## gas-phase dissociative ionization e⁻ + PhCF3 → Ph + CF3⁺ + 2 e⁻, parent molecule: trifluoromethylbenzene
CCSD(T)//ωB97X-D3(BJ) results
E<sub>th</sub> (thermochemical, 0 K): 13.79 eV

## gas-phase ion-pair formation e⁻ + GeCl(NMe2)2 → GeCl(NMe2)⁻ + NMe2⁺ (rearranged) + e⁻
B2GP-PLYP-D3(BJ)//ωB97X-D3(BJ) results
remark: not checked against measurements
E<sub>th</sub> (thermochemical, 0 K): 6.19 eV

## gas-phase dissociative electron attachment e⁻ + SnMe3(iPr) → SnMe3⁻ + iPr
CCSD(T)//ωB97X-D3(BJ) results
remark: not checked against measurements
E<sub>th</sub> (thermochemical, 0 K): 1.11 eV

## the gas-phase ion-pair formation e⁻ + PMe2(NEtMe) → PMe(NEtMe)⁺ + CH3⁻ + e⁻
r²SCAN-D4//ωB97X-D3(BJ) results
remark: not checked against measurements
E<sub>th</sub> (thermochemical, 0 K): 8.98 eV